{"compound": "monoclinic O5SrV2", "space_group": "P21/m", "system": "neutral vanadium monovacancy (v_V), 32 atoms per supercell", "method": "r2SCAN+D3(BJ)-ATM", "remark": "doubtful: the run may have ended in a false, metastable or unconverged electronic or spin state", "total magnetization of the cell [μB]": 3, "largest single-site spin moment (m_max) [μB]": 0.731}
{"compound": "Cs3Li2Br5", "space_group": "Imm2", "system": "neutral Li vacancy, 30-atom cell", "method": "N12", "total magnetization of the cell [μB]": 1.004, "largest single-site spin moment (m_max) [μB]": 0.383}
{"compound": "tetragonal MgO2V", "space_group": "I41/amd", "system": "Ca incorporated on the Mg sublattice (Ca_Mg), substitution level 1/8", "method": "LAK", "total magnetization of the cell [μB]": 0.000, "largest single-site spin moment (m_max) [μB]": 2.546}
{"compound": "tetragonal ordered Hf1.5Zr0.5Mn", "space_group": "P4/mmm", "system": "neutral Zr monovacancy (V_Zr), 24 atoms per supercell", "method": "r²SCAN", "remark": "doubtful", "total magnetization of the cell [μB]": 16.19}
{"compound": "monoclinic GeInS4Y", "space_group": "P21", "system": "Br incorporated on the S sublattice (Br_S) (site 1 of 4), substitution level 1/16", "method": "TASK", "total magnetization of the cell [μB]": 1, "largest single-site spin moment (m_max) [μB]": 0.214}
{"compound": "Cs2AgInCl6", "space_group": "I4/mmm", "system": "Te substituting for Cl, 1 in 18", "method": "r²SCAN", "total magnetization of the cell [μB]": 1, "largest single-site spin moment (m_max) [μB]": 0.539}
{"compound": "beta-tellurium trioxide", "system": "Lu incorporated on the Te sublattice (Lu_Te), Lu doping level: 25%", "method": "PBEsol", "total magnetization of the cell [μB]": 3, "largest single-site spin moment (m_max) [μB]": 0.446}
{"compound": "monoclinic Ac2CoO6Sn", "space_group": "C2/m", "system": "Cu incorporated on the Co sublattice (Cu_Co), substitution level 1/4", "method": "r²SCAN", "remark": "not the ground state", "total magnetization of the cell [μB]": 10, "largest single-site spin moment (m_max) [μB]": 2.633}
{"compound": "rhombohedral GaInSeTe", "space_group": "R3m", "system": "neutral In monovacancy (V_In) (next to 1 Ga and 3 Te), 32 atoms per supercell", "method": "r2SCAN+D3(BJ)", "remark": "doubtful: the moment doesn't fit the electron count, so bands are partly filled on this k-mesh", "total magnetization of the cell [μB]": 0.684, "largest single-site spin moment (m_max) [μB]": 0.133}
{"compound": "NaScBi2O6", "space_group": "R3", "system": "Te substituting for Bi (site 1 of 2), 25% Te", "method": "TASK", "remark": "doubtful", "total magnetization of the cell [μB]": 0.998, "largest single-site spin moment (m_max) [μB]": 0.173}
{"compound": "rhombohedral C2Cr2N3Ti3", "space_group": "R-3m", "system": "neutral Cr monovacancy (V_Cr), 40 atoms per supercell", "method": "HSE06", "total magnetization of the cell [μB]": 18.22, "largest single-site spin moment (m_max) [μB]": 2.546}
{"compound": "triclinic MnSe4Ta2", "space_group": "P-1", "system": "Mo incorporated on the Mn sublattice (Mo_Mn), substitution level 1/4", "method": "HISS", "total magnetization of the cell [μB]": 5.262, "largest single-site spin moment (m_max) [μB]": 4.442}